We ran hybrid DFT (HSE06) on neutral V_In in Mg2Rh3In (Cmmm) (54-atom cell) and found that its density of states N(E) averaged over approximately E_F ± 0.4 eV is 0.370 states/eV per atom. When Co2CuAg3Al4 (Amm2) is calculated with EAM (force field), the V/N is 15.2 Å³/atom. We ran HSE12s on the (110) surface of Au2AgZn (P4/mmm) (10.4 Å film) (remark: doubtful) and found that its density of states N(E) averaged over approximately E_F ± 0.2 eV is 0.188 states/eV per atom. We ran r2SCAN+SOC on Ga_In in Sc3Ru2In3 (P-62m) (1 in 9) and found that its substitution energy E_sub is -0.04 eV.